DFT results

According to DFT (PBEsol), rhombohedral CuAl4InO8 (space group R3m) has a lowest optical phonon at the zone centre (negative if imaginary) of 78.84 cm⁻¹.

According to DFT (PBEsol), tetragonal CaYPt2 (space group P4/mmm) has a lowest optical phonon at the zone centre (negative if imaginary) of 74.09 cm⁻¹, a resistivity from phonons at 300 K (in the basal plane) of 6.734 μΩ cm, a resistivity from phonons at 300 K (along c) of 7.088 μΩ cm, an electron-phonon coupling constant λ of 0.202 and an electrons' mean free path at 300 K of 17.61 nm.

At the DFT-LDA level, tetragonal HgTe (mercury telluride) (space group P4_2/mnm) shows a lowest optical phonon at the zone centre (negative if imaginary) of 11.34 cm⁻¹.

According to DFT (r2SCAN), trigonal Hf3TaBi2P2 (space group P3m1) has a lowest optical phonon at the zone centre (negative if imaginary) of 67.26 cm⁻¹.

According to PET-OMAD-S (machine-learned potential), orthorhombic ordered Ga0.25Al0.75As0.25Sb0.75 (space group Amm2) (under 4 GPa pressure) has a lowest optical phonon at the zone centre (negative if imaginary) of 33.29 cm⁻¹.

At the PET-OMat-S (machine-learned potential) level, tetragonal Ni2CuAl (space group P4/mmm) shows a lowest optical phonon at the zone centre (negative if imaginary) of 174.5 cm⁻¹.

At the DFT (PBEsol) level, rhombohedral AuIrSe2 (space group R-3m) shows a lowest optical phonon at the zone centre (negative if imaginary) of 64.76 cm⁻¹.

According to HISS, cubic RhSn2 (space group Fm-3m) (biaxially strained by +2% in the (001) plane) has a lowest optical phonon at the zone centre (negative if imaginary) of 131.5 cm⁻¹.

According to DFT (r2SCAN), MgSiPAs (space group I212121) has a lowest optical phonon at the zone centre (negative if imaginary) of 103.7 cm⁻¹.

At the DFT (r2SCAN) level, La2CrNiO6 (space group R-3) (remark: doubtful: the run may have ended in a false, metastable or unconverged electronic or spin state) shows a lowest optical phonon at the zone centre (negative if imaginary) of -691.2 cm⁻¹.

At the DFT-LDA level, cubic FeCo2Pb (space group Fm-3m) shows a lowest optical phonon at the zone centre (negative if imaginary) of 148.2 cm⁻¹.

At the DFT (PBEsol) level, inverse spinel magnesium orthotitanate (space group Imma) shows a lowest optical phonon at the zone centre (negative if imaginary) of -49.26 cm⁻¹.